Relaxed structures from a DFT study of the aqueous cleavage of the Si-N bond of Si(NH2)2(OH)-NHSiH3 (a cluster model of silicon nitride) by HF; no further explicit waters

They can include metastable forms and fragments. Learned potentials proposed many of the starting structures.

The reactants' complex (1 F, 10 H, 3 N, 1 O and 2 Si atoms, singlet), relaxed in B3LYP-D4 in a continuum of water:
17
pbc="F F F"
N 1.376 1.136 0.122
Si 0.052 0.255 -0.459
N 0.672 -1.424 -1.043
O -0.633 0.869 -1.748
N -0.918 -0.171 0.881
Si -0.929 0.495 2.485
F -0.699 -0.027 -3.912
H 1.912 1.743 -0.494
H 1.919 0.851 0.934
H 1.294 -1.347 -1.858
H 1.2 -1.921 -0.314
H -0.661 0.395 -2.872
H -1.67 -0.839 0.698
H 0.408 0.38 3.12
H -1.309 1.932 2.508
H -1.919 -0.274 3.277
H -0.094 -2.051 -1.325

The products' complex (1 F, 10 H, 3 N, 1 O and 2 Si atoms, singlet), relaxed in B3LYP-D4 in a continuum of water:
17
pbc="F F F"
N -1.39 1.353 -0.607
Si -0.421 0.311 -1.532
N -0.267 0.902 -3.107
O 1.097 -0.029 -1.037
N 1.394 -1.177 1.451
Si 0.156 -0.609 2.548
F -1.239 -1.103 -1.424
H -1.928 1.01 0.185
H -1.138 2.332 -0.491
H 0.478 0.596 -3.728
H -1.06 1.28 -3.617
H 1.216 -0.453 -0.135
H 2.353 -0.936 1.716
H -1.157 -0.946 1.949
H 0.307 0.86 2.667
H 0.226 -1.208 3.908
H 1.373 -2.181 1.254

An intermediate (1 F, 10 H, 3 N, 1 O and 2 Si atoms, singlet), relaxed in B3LYP-D4 in a continuum of water:
17
pbc="F F F"
N 0.185 0.077 2.223
Si -0.504 -0.513 0.752
N 0.111 -1.835 -0.173
O -1.705 0.44 0.041
N 0.765 0.735 -0.279
Si 0.297 1.156 -1.965
F -1.636 -1.5 1.57
H -0.012 -0.42 3.087
H 1.089 0.539 2.267
H 0.997 -1.812 -0.669
H -0.129 -2.782 0.104
H -2.603 0.137 0.236
H 1.715 0.346 -0.245
H -0.59 2.333 -1.913
H 1.541 1.5 -2.695
H -0.344 -0.004 -2.609
H 0.822 1.602 0.268
